## Cu2HgGeSe2Te2 [C2]
optB88-vdW results
mean density of states in a window of roughly ±0.4 eV centred on E_F: 0.156 states/eV per atom

## WSi4C5 [P3m1], boron incorporated on the silicon sublattice (BSi) (site 2 of 4), substituted fraction x = 1/16
HSE06 results
mean density of states in a window of roughly ±0.4 eV centred on E_F: 0.104 states/eV per atom

## G-phase MnAl12
r²SCAN-L results
mean density of states in a window of roughly ±0.4 eV centred on E_F: 0.295 states/eV per atom

## Sr5Al6 [P-6m2]
WC results
mean density of states in a window of roughly ±0.4 eV centred on E_F: 0.620 states/eV per atom